Simulation summary

1. SrYbCd2Bi4 in I4mm: r2SCAN+rVV10 free-carrier plasma frequency 3.44 eV, rms electron group velocity at E_F 5.78 ×10⁵ m/s, ρλ 31.0 ×10⁻¹⁶ Ω m², minimum plasma energy ħω_p 1.05 eV, highest plasma frequency ω_p in any direction 4.15 eV, resistivity–mean free path product along the best axis 23.1 ×10⁻¹⁶ Ω m²
2. PdHfSe2 in P21/c: r2SCAN+rVV10 shifted to the HSE06 gap refractive index at 589 nm in a direction 8° from the a axis 3.46, refractive index approximately perpendicular to (001) at a wavelength of 589 nm 3.90, refractive index for 589 nm light polarised parallel to the b-axis 4.28
3. YScPd in Pnma: DFT (r2SCAN) imaginary part of the interband dielectric function at 3 eV 8.6, imaginary part of the interband dielectric function at 5 eV 9.1
4. NaZnGaF6 in P-31c: DFT (r2SCAN) ΔE_hull 0.0 meV/atom, E_coh per atom 4.04 eV atom⁻¹, density 4.02 g/cm³